Task: estimate the WC result for titanium trialuminide in Pmmm, orthorhombic (on the lattice of NiAl3).
Answer: N(E) within ~0.2 eV of E_F 0.532 states/eV per atom and average Fermi velocity 3.370 10⁵ m/s

Q: What does r2SCAN+D3(BJ)-ATM give for PtPdSe4 in C2/m (-0.75% biaxial strain in the (100) plane)?
A: The N(E) within ~0.2 eV of E_F is 0.293 states/eV per atom, the E(ε) − E(0) is 1.115 meV/atom and the mean biaxial stress (tension positive) is -1.224 GPa.

Task: estimate the r2SCAN+D3(BJ)-ATM result for YScInAl in P4mm, tetragonal.
Answer: N(E) within ~0.2 eV of E_F 0.453 states/eV per atom and average Fermi velocity 3.759 10⁵ m/s

Task: estimate the TM result for MnNi₇ in Fm3̄m, cubic (-0.75% biaxial strain in the (001) plane).
Answer: N(E) within ~0.2 eV of E_F 1.032 states/eV per atom, spin polarization near E_F -63.05 % and highest spin moment of any atom 3.310 μB